Crystal	Space group	System	Theory	Remark	Result
Zn4SeS3	P-43m	Sr on Zn's site, an ordered alloy	HSE06	-	nearest-neighbour distance dNN of Sr (neighbour: S), charge 0 2.72 Å; displacement of Sr from the lattice site in charge state 0 0.16 Å
amorphous In-Mg-Zn-O (In:Mg:Zn = 3:1:2)	-	-	r²SCAN	a learned potential made the glass; not checked against measurements	mean O coordination number 3.91
amorphous Ga-Zn oxide (Ga:Zn = 1:2)	-	O atom (neighbours Ga at 1.84 Å (which has 4 O), Zn at 1.91 Å (3 O), Zn at 1.92 Å (4 O); 3.41 Å from the defect) at an O vacancy (charge +2; the missing O was bonded to 1 Ga and 3 Zn; nearest metals Zn at 2.3 Å, Zn at 2.8 Å, Zn at 3.3 Å, Zn at 3.3 Å and Zn at 3.6 Å)	LAK ΔSCF on r2SCAN geometries	not checked against measurements; a learned potential made the glass; includes a lasting rearrangement of the glass; without the cell's charged background, about 0.2 eV higher per unit of positive charge	O 1s core-level binding energy shift relative to the O average in the defect-free film 0.27 eV
16-formula-unit anatase TiO2 cell containing 1 Gd_Ti and 1 F_O	-	cell relaxed to zero stress, most favorable configuration found, in space group Pm	r2SCAN+rVV10	not checked against measurements; functionals give different space groups	average Ti bond length 1.942 Å; d_min of Ti bonds 1.832 Å; effective coordination number of Ti 5.8; maximum titanium offset with respect to its site in the ideal structure 0.21 Å; average Gd bond length 2.218 Å; d_min of Gd bonds 2.135 Å
otherwise clean 1 ML Ge/Si(001)-(2×1)	-	reaction PHC(CH3)3* → PC(CH3)3* + H* (decomposition of an adsorbed fragment; the group's H moves to a surface Ge atom that is three or more bonds from its site, and its P atom bonds to a surface Ge atom that is two bonds from its site) at the two atoms of one dimer (Ge-PHC(CH3)3 and Ge-H), surface cell area 2.36 nm²	r2SCAN+rVV10	not checked against measurements	E_rxn to the product, at the best site located -0.06 eV
dissociation of adsorbed CH3CH2CH2CH3 into adsorbed CH3CH2CH2CH2 and H on the Al/Ru-terminated RuAl(110) surface	-	-	rev-vdW-DF2	this method missed its lab check	forward activation barrier from the adsorbed reactant 0.64 eV; transition-state energy referenced to the vapour-phase reactant -0.01 eV
IrSi	Pnma	Ta migration by the interstitial mechanism, axes b < a < c	RPBE on r2SCAN geometries	not checked against measurements	Em along [010] 1.52 eV; barrier to migration parallel to the (100) plane 1.81 eV; migration barrier in all three dimensions 1.95 eV; highest saddle-point energy along the Ta diffusion path relative to bulk Ta 3.41 eV; true interstitial energy above the ground-state configuration on a host lattice site 1.05 eV; diffusion barrier between interstitial sites, excluding paths that rest on a host atom's site 0.90 eV
InP	-	P_{In}–Si_{In} pair, charge +2, spin 1/2, about Cs symmetry, nucleus: P with 1 Si at 2.29 Å and 3 In at 2.62 Å, 3.78 Å from the atom with the most spin	PBEsol on HSE06 geometries	the isotropic part lacks core polarization; in a test radical the isotropic part was over 25% off the all-electron value	isotropic hfcc a(³¹P) 68.2 MHz; anisotropic part of the ³¹P hyperfine tensor, (A∥ − a_iso)/2 8.67 MHz
NbAl3	I4/mmm, #139	In_{Nb} defect	RPBE on r2SCAN geometries	not checked against measurements	solution energy of In relative to bulk In and bulk Nb 4.01 eV
amorphous In-Ga-Zn oxide (In:Ga:Zn = 2:3:1)	-	Ga atom (neighbours O at 1.92, 1.93 and 2.04 Å; H at 1.54 Å; nearest metal Ga at 3.15 Å; 1.54 Å from the defect) at an O vacancy with one H 2.3 Å away (charge 0; as H on metal; the missing O was bonded to 2 Ga and 1 Zn; the metals nearest to the vacant site are Ga at 1.6 Å, Zn at 2.6 Å, Ga at 2.9 Å, Zn at 3.4 Å and Ga at 3.4 Å)	r²SCAN	not checked against measurements; a learned potential made the glass; this method's Ga and In couplings were 30 to 70% too small in two measured radicals; the isotropic part lacks core polarization; this form is never the stable one in HSE06	isotropic component of the ⁶⁹Ga hyperfine coupling tensor 125 MHz; principal ⁶⁹Ga hyperfine coupling constant of smallest magnitude 119 MHz; ⁶⁹Ga HFC tensor principal value of intermediate magnitude 120 MHz; ⁶⁹Ga HFC tensor principal value of greatest magnitude 136 MHz
V_O–NH complex near the a-Al2O3/monolayer MoS2 interface	-	at a depth of 1.5 Å in amorphous Al2O3 from interface 1	r2SCAN+rVV10	one site in one model; this method missed its lab check	d(N-H), q = 0 1.017 Å; harmonic-approximation N-H stretch wavenumber ν̃ at q = 0 3482 cm^-1; anharmonic N–H stretch-mode frequency at charge state 0 3333 cm^-1; harmonic N–D stretching frequency, charge state 0 2545 cm^-1; N-D local vibrational mode (LVM) frequency with anharmonic correction, charge state 0 2465 cm^-1
the reaction HfCp2* + H* → Hf(Cp)* + CpH* on Hf/N-terminated HfN(100)	-	-	rev-vdW-DF2	this method missed its lab check; only an estimate, as no saddle converged	E_act vs. separately adsorbed reactants 2.85 eV
gaseous RhCp(PF3)	-	name: (cyclopentadienyl)(trifluorophosphine)rhodium	binary-encounter-Bethe (BEB) theory on G0W0 levels//ωB97X-D3(BJ)	not checked against measurements; a ground state's spin is unsure	total electron-impact ionization cross section at the peak 25.1 Å²; incident electron energy at maximum ionization cross section 81 eV
one Re atom on a free-standing octahedral (1T) HfS2 monolayer missing one S atom from its upper face	-	-	RPBE on r2SCAN+rVV10 geometries	not checked against measurements	Eb(top→bottom) through the sheet, referenced to the landing site 1.61 eV; penetration barrier from below, relative to the landing site 1.92 eV
amorphous In-Ga-Zn-O (In:Ga:Zn = 3:2:1)	-	O atom (neighbours Ga at 1.85 Å (which has 4 O), In at 2.19 Å (6 O), In at 2.22 Å (4 O); 3.24 Å from the defect) at an O vacancy (charge 0; the missing O was bonded to 3 In and 1 Zn; nearest metals In at 1.9 Å, Zn at 1.9 Å, In at 2.1 Å, In at 3.2 Å and Zn at 3.5 Å), broadened by 1 eV, energy scale aligned to the experimental peak of ZnO	r2SCAN with a full core hole	not checked against measurements; a learned potential made the glass; it may ionize in a larger cell	O K-edge absorption intensity at the top of peak 1 of 3 (as a cross section) 0.95 Mb; O K-edge absorption cross section at the 2nd of 3 peaks 0.87 Mb; oxygen K-edge X-ray absorption cross section at peak 3 of 3 0.42 Mb
clean (111) surface of palladium	-	C atom (in C2H5Al; bonded to 3 H and C) of reacted AlEt3 (split into C2H5Al (on Pd) and 2 × C2H5 (on Pd)), adsorbate coverage of 0.95 per nm²	r2SCAN on r2SCAN+rVV10 geometries	other products may be lower; a charge-transfer final state, so the main line may lie higher	Q_Bader of C (final state, incl. core-hole charge) -1.10 e; gain in QTAIM electron population of the adsorbate due to the core hole (exaggerates the charge transfer) 0.56